Calculated properties

1. Rb2As3 [Fmmm]: hybrid DFT (HSE06) static dielectric constant 8.3
2. Cu2MgSnSe4 [I-4]: hybrid DFT (HSE06) lattice thermal conductivity in its best direction at 300 K by the Boltzmann equation in HSE06 4.28 W/(m K)
3. (012) Zr6ON2 surface [Pnnm]: DFT (r2SCAN) surface energy 2.18 J/m²
4. CaPbZr2O6 [Pmc21]: DD-r2SCANH with spin-orbit coupling excess of the least direct gap over the band gap by DD-r2SCANH 0.00 eV